Calculated properties

Al5As3Sb2 [No. 160] / PBEsol / hole effective mass m_h* harmonically averaged over directions: 0.217 m0
molybdenum phosphide [No. 187], +1.6% strain applied along the [1-100] axis / LDA / lowest q = 0 optical phonon frequency ν_opt (minus sign if imaginary): 410.1 1/cm
silver dithionate [No. 11] / HSEsol / atomic volume: 11.7 Å³/atom
Li2Ni3Si [No. 166] / PET-OMat-S (machine-learned potential) / formation enthalpy: -0.32 eV per atom
Sc3AlO [No. 221] / r2SCAN / VRH Poisson's ratio: 0.239 / v_L (polycrystal): 7.559 km/s / aggregate shear-wave velocity V_S: 4.424 km/s / θ_D^el: 570.1 K
La3YO6 [No. 156] / HSE06 / calculated band-gap energy: 5.40 eV
MoSiGe [No. 153], at 9 gigapascals / HSE06 / calculated direct band gap: 1.018 eV
SnPb3C2Ge2 [No. 25], under biaxial strain of +0.8% in the (001) plane / PBEsol / lowest q = 0 optical phonon frequency ν_opt (minus sign if imaginary): 27.10 1/cm
Ge3Si [No. 160], under biaxial strain of +2% in the (0001) plane / Tersoff (force field) / atomic volume: 22.6 Å³/atom
Cu2In2STeSe2 [No. 5] / PBEsol / aggregate shear-wave velocity V_S: 2.001 km/s / θ_D^el: 230.5 K
Ba2Sr2Ti2Te7Se [No. 1], at 2 gigapascals / r2SCAN / atomic volume: 34.2 Å³/atom
Ga4Al2P3As3 [P-4m2], +3% uniaxial strain along [100] / PBEsol / atomic volume: 21.8 Å³/atom
KBiF4 [No. 123] / LDA (remark: doubtful) / hole effective mass m_h* harmonically averaged over directions: 2.401 m0
Pt2B [No. 123] / LDA / mean density of states in a window of roughly ±0.4 eV centred on E_F: 0.284 states/eV per atom
Li2AcAlTe2SeS [No. 8] / r2SCAN / calculated band-gap energy: 2.32 eV
Sr2MnO3 [Immm], +1% uniaxial strain along [010] / r2SCAN / atomic volume: 14.8 Å³/atom